Calculated properties

| formula | system | method | remark | activation barrier [eV] |
|---|---|---|---|---|
| otherwise H-covered Si(001)-2×1 | reaction Br* + H* → HBr(g) (recombinative desorption) at neighbouring atoms of two dimers in one row (Si-Br and Ge-H), 2.36 nm² cell | r2SCAN+rVV10 | this method missed its lab check on barriers; no saddle was found | 2.94 |